First-principles data

[rev-vdW-DF2] Pb3C2Ge [P3m1, #156]: formation energy = 1.18 eV/atom
[SCAN] Zr4TiN5 [R-3m] (remark: doubtful: it includes the strain energy of another functional's geometry): formation energy = -1.96 eV/atom